crystal, system, method, remark, result
"bare Pnma-NiSi(010) (b < a, c)", "reaction C4H9S* → C4H9* + S* at a full inhibitor layer of butanethiol (bound by BuSH → C4H9S* + H*; 4.4 per nm²), 1.13 nm² supercell", transition-state theory on optB88-vdW//r²SCAN+rVV10, r2SCAN+rVV10 missed its lab check on layers' densities and losses; a lower path may exist; the products may lie far above their lowest places; the slab has a lower form; with estimated vibrations, log10 of the rate constant of the reverse reaction in s⁻¹ at 250 °C 9.0
"TiN (100), bare", "reaction [C6H9]* + RuO4 → [C6H9]O2RuO2* at a full inhibitor layer of 1-hexyne (bound by BuCCH → C6H9* + ½ H2; 5.6 per nm²), less one molecule per cell,, surface cell area 1.78 nm², p = 10 Pa", transition-state theory on r²SCAN+rVV10, not checked against measurements; an unconfirmed saddle; its electronic state is in doubt; other bonds change too; with estimated vibrations, log10 of the rate constant of the reverse reaction in s⁻¹ at 250 °C 10.4; log10 of the reactive sticking probability at 250 °C 0.0
clean (110) facet of W, "reaction C2F3O* → CF3* + CO* at a full inhibitor layer of CF3COOH (bound by CF3COOH → C2OF3* + O* + ½ H2; 3.4 per nm²), 1.48 nm² supercell", transition-state theory on r²SCAN+rVV10, this method missed its lab check on layers' densities and losses; the products may lie far above their lowest places; with estimated vibrations, log10 of the rate constant of the reverse reaction in s⁻¹ at 250 °C 5.4
"hydroxylated monoclinic ZrO2(-111), with 4.5 bridging OH per nm², carrying the product of O-H* + Mo(NMe2)4 → O-Mo(NMe2)3* + HNMe2", "reaction Mo(NMe2)3* + H2 → MoH(NMe2)2* + HNMe2 (with further changes of bonds), surface cell area 1.33 nm², p = 10 Pa", transition-state theory on HSE06-D3(BJ)//r²SCAN+rVV10, not checked against measurements; a barrierless path may exist; a structure isn't fully relaxed; the precursor's own reaction is doubtful, log10 of the rate constant of the reverse reaction in s⁻¹ at 250 °C 6.6
clean (0001) facet of Ru, "reaction Hf(MeCp)2Me2 → HfC7H10* + C6H7* + CH3* (in which further bonds part too; Hf(MeCp)2Me2 = dimethylbis(methylcyclopentadienyl)hafnium), surface cell area 1.57 nm², p = 10 Pa", transition-state theory on optB88-vdW//r²SCAN+rVV10, r2SCAN+rVV10 missed its lab check on sticking probabilities; a higher saddle may lie on the way; a lower path may exist; other bonds change too; the saddle may be that of another motion, log10 of the rate constant of the reverse reaction in s⁻¹ at 250 °C -1.2; log10 of the reactive sticking probability at 250 °C 0.0
"β-Si3N4(0001) with 6.0 OH and 6.0 NH per nm², carrying the product of O-H* + Mo(PhEt)2 → O-Mo(PhEt)(PhEt·H)*", "reaction Mo(PhEt)(PhEt·H)* + H2 → MoH(PhEt)(PhEt·H)* + H* (with that H on an atom that held the fragment), 1.50 nm² cell, gas at 10 Pa", transition-state theory on r²SCAN+rVV10, "not checked against measurements; a lower path may exist; a product has no bond to the surface, and might desorb; other bonds change too; the reference surface relaxed to a lower form; the slab has a lower form; the surface rearranged as it relaxed", log10 of the rate constant of the reverse reaction in s⁻¹ at 250 °C 0.2
clean C54-TiSi2(001), "reaction C5H4N* + H2O → pyridine + OH* at a full inhibitor layer of pyridine (bound by pyridine → C5H4N* + H*; 3.8 per nm²), surface cell area 1.57 nm², p = 10 Pa", transition-state theory on r²SCAN+rVV10, this method missed its lab check on layers' densities and losses; other bonds change too; the slab has a lower form, "log10 of the rate constant of the reverse reaction in s⁻¹ at 250 °C -5.0; Ea for desorption of the gaseous product (Arrhenius, 250 °C) 1.38 eV; log10 of the prefactor of desorption of the gaseous product in s⁻¹ at 250 °C 17.1; log10[k_des(product) (s⁻¹)] at 250 °C 3.8"
"O-Ru(EtCp)*-modified a-Al2O3 (7.2 OH per square nanometre), the chemisorbed product of O-H* + Ru(EtCp)(dmpd) → O-Ru(EtCp)* + Hdmpd", "reaction Ru(EtCp)* + H2 → RuH(EtCp)* + H* (with that H on an atom that held the fragment), surface cell area 1.11 nm², p = 10 Pa", transition-state theory on optB88-vdW//r²SCAN+rVV10, not checked against measurements; one patch of a glass that a learned potential made; the slab has a lower form, log10 of the rate constant of the reverse reaction in s⁻¹ at 250 °C 10.0